First-principles data

Crystal & Case & Method & Remark & φ_Bn at the interface where P points from the electrode into the film [eV] & Electron barrier height for polarization directed toward the interface [eV] & φ_Bp at the interface where P points from the electrode into the film [eV] & Hole barrier height for polarization directed toward the interface [eV] \\
\hline
a shorted capacitor of wurtzite Al0.86Sc0.14N (0001) between N-ended MoN(0001) electrodes & 8 cation planes thick, ordered alloy with zigzag chains of the rarer cation, NiAs-type MoN strained to fit the film, abrupt single-domain model & r²SCAN+rVV10 & the same calculation in HSE06 missed its lab check; an electrode reconstructed; sensitive to spin & 2.74 & 3.47 & 1.19 & 0.45 \\
short-circuited TiN(111)/Hf₀.₅Zr₀.₅O₂(001)/TiN(111) capacitor with a polar Pca2_1 film and Ti-terminated electrodes & 8 cation planes thick, ordered alloy, rock-salt TiN strained to fit the film, abrupt single-domain model, polarization counted from cubic fluorite, with Ru in place of the metal of the electrode's first plane at its top interface, polarized away from the top interface & spin-polarized r²SCAN+rVV10 on geometries relaxed without spin & the same calculation in HSE06 missed its lab check; the film became distorted at an interface & 1.35 & 0.36 & 3.22 & 4.21 \\
short-circuited RuO₂(100)/Hf₀.₅Zr₀.₅O₂(001)/RuO₂(100) capacitor with a polar Pca2_1 film and O-terminated electrodes & 8 cation planes thick, ordered alloy, rutile RuO2 strained to fit the film, abrupt single-domain model, polarization counted from cubic fluorite, with 1/2 O removed and 1/2 N added for each outermost cation at its top interface, polarized away from the top interface & TASK on r²SCAN+rVV10 geometries & the same calculation in HSE06 missed its lab check; an electrode reconstructed; sensitive to spin & 3.43 & 2.36 & 1.89 & 2.96 \\
shorted VN/KNbO₃/VN ferroelectric capacitor (tetragonal P4mm film, all layers (001)-oriented) & 16 cation planes thick, ending in NbO2 below and KO above, rock-salt VN strained to fit the film, started as one domain, polarized away from the top interface & HSE06 band edges on the r²SCAN+rVV10 line-up & this method missed its lab check; sensitive to the k-mesh; carriers spilled into the film in r2SCAN+rVV10, so barriers and fields reflect a pinned band edge, not the interface & -0.26 & -0.05 & 3.17 & 2.96 \\
a shorted capacitor of polar (Pca21) Hf0.5Zr0.5O2 (001) between Mo(110) electrodes & 8 cation planes thick, ordered alloy, bcc Mo strained to fit the film, abrupt single-domain model, polarization counted from cubic fluorite, with Ta in place of the metal of the electrode's first plane at its top interface, polarized toward the top interface & HSE06 band edges on the r²SCAN+rVV10 line-up & this method missed its lab check & 1.98 & 1.63 & 3.79 & 4.14 \\
a shorted capacitor of polar (Pca21) Hf0.5Zr0.5O2 (111) between Pt(111) electrodes & 6 cation planes thick, ordered alloy, fcc Pt strained to fit the film, abrupt single-domain model, polarization counted from cubic fluorite, with La in place of all the outermost cations and 1/2 O removed for each outermost cation at its top interface, polarized toward the top interface & r²SCAN+rVV10 & the same calculation in HSE06 missed its lab check; an electrode reconstructed & 2.43 & 2.97 & 2.12 & 1.58 \\
short-circuited TiN(111)/HfO₂(001)/TiN(111) capacitor with a polar Pca2_1 film and Ti-terminated electrodes & 8 cation planes thick, rock-salt TiN strained to fit the film, abrupt single-domain model, polarization counted from cubic fluorite, with 1/2 O removed and 1/2 F added for each outermost cation at its top interface, polarized away from the top interface & HSE06 band edges on the r²SCAN+rVV10 line-up & this method missed its lab check & 1.76 & 1.71 & 4.38 & 4.43 \\